Task: estimate the DFT-r2SCAN result for B2 ThSb.
Answer: formation energy per atom -0.9 eV atom⁻¹

Q: What does vdW-DF2 give for ZnIn2HfO6 (P-6m2)?
A: The calculated band-gap energy is 0.0 eV.

Q: What does LAK give for a sheet of HSnPS3?
A: The electron affinity χ is 3.5 eV.

Q: What does DFT-PBEsol give for TiTaSi2 (Pmm2)?
A: The formation energy per atom is -0.5 eV atom⁻¹.